Ag2CuAl2 [R-3m, No. 166] was studied in HSE06, where its density of states within about 0.2 eV of the Fermi energy equals 0.234 states/eV per atom.
Within r²SCAN, Pt3Au2Cu4 [C2/m, No. 12] is found to have an average volume per atom of 14.2 Å^3/atom.
Within PET-OMat-S (machine-learned potential), Sc5Ru4Pt [P4/mmm] is found to have a bulk modulus B0 of 138 GPa.
Within DD-RSH-CAM, a molybdenum substitutional on tantalum (site 1 of 2) in Ta2NbVO10 [Amm2, No. 38] (1 in 4) (remark: doubtful) is found to have a calculated max. energy gap near EF of 1.712 eV.
Within HSE06, the (110) facet of WSnS3Se [Imm2, No. 44] (15.3 Å film) is found to have a calculated band gap of 0.00 eV.
Al substituting for Si (site 3 of 3) in Si5GeSn4 [I-4m2] (1 in 15) was studied in PBEsol, where its ΔE_sub equals 0.21 eV.
Within HSE06, a zinc substitutional on gallium in SrIn6Ga2 [P4/mmm, No. 123] (1 in 8) is found to have a ΔE_sub of 0.04 eV.
Ga substituting for Sn in K2SnHfSe4 [P2/m] (1 in 4) was studied in r²SCAN, where its cell length a equals 7.275 Å, its cell parameter along the b axis equals 4.056 Å, its cell parameter along the c axis equals 7.817 Å, its average bond length at the dopant site (6 nearest neighbors) equals 2.831 Å and its change in average atomic volume equals -1.927 %.
Within r²SCAN, In8PAs6Sb [Cm, No. 8] is found to have a cell length a of 29.46 Å, a cell parameter along the b axis of 4.334 Å and a cell parameter along the c axis of 7.501 Å.
Within HSE06, the (001) facet of CaPtGe [P21/c, No. 14] (13.9 Å film) (remark: doubtful: it includes the strain energy of another functional's geometry) is found to have a surface energy of 1.36 J/m^2.
A neutral silicon-site vacancy (site 2 of 4) in Ge3Si4 [I-4m2, No. 119] (28-atom cell, Ge-rich) was studied in r²SCAN, where its defect formation energy equals 3.48 eV.
The (11-20) surface of Rh4Co [R-3m] (4.0 Å film) was studied in r²SCAN+rVV10, where its work function Φ equals 4.58 eV.
Within HSE12s, Ru2Rh3Pt2 [C2/m] is found to have a density of states within about 0.4 eV of the Fermi energy of 0.856 states/eV per atom.
KSnH [Ama2, No. 40] was studied in PBEsol (remark: without LO-TO splitting), where its highest phonon wavenumber at q = 0 (without LO–TO splitting) equals 1465 1/cm.
Within PBEsol+DMFT, an indium substitutional on aluminum in CoPt2Al [I4/mmm, No. 139] (1 in 8) is found to have a largest persistent d-electron local moment in the paramagnet of 1.632 Bohr magnetons and a highest instantaneous on-site magnetic moment of the d electrons of 1.873 Bohr magnetons.
A cadmium substitutional on indium (6-fold site) in In3Bi3S8 [R-3m, No. 166] (1 in 6) was studied in PBEsol, where its density of states within about 0.4 eV of the Fermi energy equals 0.208 states/eV per atom.
Within PBEsol, As substituting for Te in Cd3HgSe2Te2 [Cmm2] (1 in 8) (remark: doubtful) is found to have a ΔE_sub of 1.21 eV.
LaY2RhPd2Sn3 [Amm2, No. 38] was studied in r²SCAN, where its formation enthalpy equals -0.99 eV per atom.
Within PBEsol, the (110) facet of La3InGe [Fmmm, No. 69] (8.7 Å film) is found to have a work function Φ of 3.12 eV.
A lithium substitutional on titanium (6-fold site) in α-Ti3C2Si (16.7% Li) was studied in r²SCAN, where its cell length a equals 3.101 Å, its average bond length at the dopant site (6 nearest neighbors) equals 2.315 Å and its change in average atomic volume equals 2.804 %.
The (10-10) surface of Rb2NaAs [P63/mmc] (9.3 Å film) was studied in HSEsol, where its calculated band gap equals 0.27 eV.
A lithium substitutional on gold (next to 8 Au, 3 In and 1 Pd) in PdAu3In2 [C2/m, No. 12] (1 in 18) was studied in PBEsol, where its density of states within about 0.4 eV of the Fermi energy equals 0.311 states/eV per atom.
Within PBEsol, a neutral silicon-site vacancy (site 1 of 2) in ScSi2TaO8 [I-4, No. 82] (48-atom cell) is found to have a total magnetization of the cell of 4 Bohr magnetons and a max. atomic spin moment ms of 0.625 Bohr magnetons.
The (100) facet of K2PtSb2 [Cmcm, No. 63] (13.8 Å film) was studied in HISS, where its VBM depth below vacuum equals 3.59 eV.